DFT results

Task: estimate the PBEsol on rescaled r2SCAN geometries result for an unsupported 1.32-nm-thick nanosheet with (111) faces, made of Rh [Fm-3m, #225] (number of atomic layers N = 6) (remark: not checked against measurements).
Answer: E − E_bulk per atom at 0 K 0.311 eV atom⁻¹ and excess energy per unit nominal surface area at 0 K 2.42 J m-2

Task: estimate the r2SCAN meta-GGA result for an In atom (bonded to 6 O; 2.78 Å from the defect) at interstitial H (charge +1; as a hydroxyl; nearest metals Zn at 2.5 Å, Zn at 2.5 Å, In at 2.8 Å, In at 2.8 Å and Ga at 2.9 Å) in low-density a-InGaZnO4 model with ρ = 5.24 g·cm⁻³ (remark: not checked against measurements; a learned potential made the glass; includes a lasting rearrangement of the glass; without the cell's charged background, about 0.2 eV higher per unit of positive charge; with the core hole its sign may differ).
Answer: In 1s binding energy shift in the initial-state approximation, relative to the In mean in the pristine film -0.20 eV and initial-state In 1s core-level binding energy shift relative to the same atom in the defect-free structure 0.20 eV

Task: estimate the harmonic transition-state theory on r2SCAN+rVV10//rev-vdW-DF2 result for the decomposition of surface-bound CF4 to surface-bound CF3 and fluorine adatom on Ru(0001) (remark: the same calculation in rev-vdW-DF2 missed its lab check on barriers).
Answer: log10 of the forward rate coefficient in s⁻¹ at 200 °C -3.3, log10 of the forward rate coefficient in s⁻¹ at 300 °C -0.3, log10 of the forward rate coefficient in s⁻¹ at 400 °C 1.8, log10 of the reverse reaction rate per site in s⁻¹ at unit coverages and 300 °C -7.7 and log10 of the probability of reaction per surface impingement from the gas at 300 °C -13.1

Task: estimate the RPBE on rescaled rev-vdW-DF2 geometries result for substitutional Ru on the Ni site 0.7 Å below the Ni-terminated δ-Ni2Si(100) surface (lattice parameters b < a < c) (remark: the same calculation in rev-vdW-DF2 missed its lab check on pure metals).
Answer: E_seg (vs. equivalent site 3.8 Å deep, negative when this site is preferred) 0.31 eV